a mean-field microkinetic model on rev-vdW-DF2 (worse than guessing on published processes) predicts that thermal ALD of Ir on Ir(111) from Ir(EtCp)(chd), then O2, then CH3OH (doses: 10 Pa for 2 s then 100 Pa for 10 s then 100 Pa for 10 s, with 5 s purges, chd: 1,3-cyclohexadiene) (remark: this model missed its lab check; the model has no sink for the precursor's carbon, so any that stays limits growth; no growth of Ir, with solid C favoured; that may be false, as this functional puts deposition too far uphill) has a net growth per cycle of iridium at a deposition temperature of 100 °C of 0.00 atoms/nm².